DFT results

Crystal	Space group	Functional	Remark	Largest atomic magnetic moment [μB]	Magnetization [T]	Ferromagnetic stabilization energy relative to the lowest competing magnetic order [meV per magnetic atom]
La$_{16}$FeO$_{16}$Se$_3$S$_8$	Cm	r²SCAN	the magnetic order is undecided	2.62	0.05	-1